the reaction NH* → H* + N* on Ru/Si-terminated CsCl-type RuSi(110) by rev-vdW-DF2 → N-H bond length in the transition state (breaking bond) 1.55 Å, magnitude of the TS imaginary frequency with the slab atoms held fixed 1135 cm⁻¹, net atomic Bader charges summed over the adsorbate in the transition state -1.27 e, zero-point energy correction to the forward activation energy -0.17 eV
near-interface Ge dangling bond with three Ge back-bonds at GeO2/Ge(001), interface 2, 1.4 Å on the Ge side, Fermi level at the Ge valence-band top, referenced to H2 molecules by HSE06 hybrid DFT (remark: one site in one model; not checked against measurements) → ΔE_f (q = +1) from the H-terminated site 0.85 eV, ΔE_f (q = 0) from the H-terminated site 0.55 eV, ΔE_f (q = -1) from the H-terminated site 0.67 eV
the gas-phase dissociative electron attachment e⁻ + (SiF3)2O → SiF3OSiF2⁻ + F, parent molecule: hexafluorodisiloxane by PBE0-D3(BJ)//ωB97X-D3(BJ) (remark: not checked against measurements) → thermodynamic threshold energy at 0 K 4.15 eV
star-C4 adsorbed on Si-terminated TaSi2(10-12), star-C4: three bare carbon atoms around a fourth by rev-vdW-DF2 → nearest-neighbour C_ads–Si_surf distance 1.80 Å, nearest-neighbour C_ads–Ta_surf distance 2.20 Å, r_max(C–C), adsorbate-internal bonds 1.50 Å
2D heterojunction of monolayer HfSe2 and polar α-In2Se3-structured monolayer Ga2Se3, 1×1 on 1×1, polar layer lattice-matched by strain and polarized toward HfSe2, contact on its tetrahedral side by HSE06 on r²SCAN+rVV10 geometries (remark: not checked against measurements) → VB offset (positive when the HfSe2 edge lies above the polar layer's) -0.869 eV, E_V − E_vac for HfSe2 (E_vac taken beneath the polar layer) -7.435 eV, conduction band offset of HfSe2 relative to the polar layer -1.499 eV, vacuum-aligned CBM of HfSe2 (vacuum reference below the polar layer) -6.158 eV
InGaZnO4 (amorphous, low density, 5.53 g/cm³), O atom (neighbours Ga at 1.83 Å (which has 4 O), Ga at 1.87 Å (3 O), Zn at 1.90 Å (4 O); 3.48 Å from the defect) at an O vacancy (charge 0; the missing O was bonded to 3 In and 1 Ga; nearest metals In at 1.5 Å, Ga at 1.8 Å, In at 2.6 Å, In at 2.7 Å and Ga at 3.2 Å), 1 eV line broadening, absolute energy scale set by the measured peak of ZnO by LAK with a full core hole on r²SCAN geometries (remark: not checked against measurements; a learned potential made the glass; includes a lasting rearrangement of the glass) → O K-edge σ_abs at peak 1 of 3 1.07 Mb, peak absorption cross section at the oxygen K edge (2nd peak out of 3) 1.02 Mb, photoabsorption cross-section σ at the 3rd of 3 O K-edge peaks 0.43 Mb
gas-phase reaction Co(O)H2⁻ → CoH2 + O⁻ by ωB97M-V//ωB97X-D3(BJ) (remark: not checked against measurements; unsure, as CCSD(T) disagrees; the double hybrid and the other functionals disagree; a ground state's spin is unsure) → E_diss at 0 K 3.86 eV
zinc-blende GaAs (F-43m), Cd on Ga's site, with the pure elements as reservoirs by rev-vdW-DF2 with HSE06 band edges (remark: not checked against measurements) → energy of defect formation with the Fermi level at the gap centre 0.96 eV, favored charge state for the Fermi level at the gap center -1 e
amorphous 4:1:1 indium-gallium-zinc oxide, O atom (neighbours Ga at 1.94 Å (which has 4 O), Ga at 1.98 Å (3 O), In at 2.23 Å (6 O), In at 2.41 Å (5 O); 1.71 Å from the defect) at an O vacancy (charge 0; the missing O was bonded to 1 In and 2 Ga; nearest metals Ga at 1.4 Å, In at 1.9 Å, Ga at 2.0 Å, In at 3.5 Å and In at 3.6 Å), 1 eV line broadening, absolute energy scale set by the measured peak of ZnO by r²SCAN with a full core hole (remark: not checked against measurements; a learned potential made the glass) → O K-edge σ_abs at peak 1 of 2 1.16 Mb, peak absorption cross section at the oxygen K edge (2nd peak out of 2) 0.97 Mb
bcc tungsten, substitutional Y impurity by RPBE (remark: the same calculation in PBEsol missed its lab check) → relaxation volume ΔV_rel 7.2 Å^3, rate of change of formation energy with (110) in-plane biaxial tensile strain -156 meV/%, strain coefficient of the formation energy for uniaxial stress along [100], tension positive -59 meV/%
hydrogen-occupied oxygen vacancy (one H) in a-In-Ga-Zn-O, metal atomic ratio In:Ga:Zn = 1:2:1, averaged over sites, E_F = CBM, ½O2 and ½H2 references by HISS (remark: a learned potential made the glass; not checked against measurements; some of its traps are shallow in r2SCAN, and may ionise in a larger cell) → E_f (q = -1) 4.38 eV
HfO2(-111) (monoclinic, clean surface), Cl atom (in Cl4Si2; bonded to Si; one of 2 alike) of reacted Si2Cl6 (split into Cl4Si2 (on Hf and O) and 2 × Cl (on Hf)), 0.76 nm⁻² coverage by r²SCAN ΔSCF on r²SCAN+rVV10 geometries (remark: not checked against measurements; other products may be lower) → Cl 2p3/2 binding energy shift relative to Cl bonded to Si in gas-phase Si2Cl6 -0.90 eV, Cl 2p3/2 CLS in the initial-state approximation, relative to Cl bonded to Si in isolated Si2Cl6 molecules 0.00 eV, screening contribution to the Cl 2p3/2 binding energy shift with respect to Cl bound to Si in gaseous Si2Cl6 -0.90 eV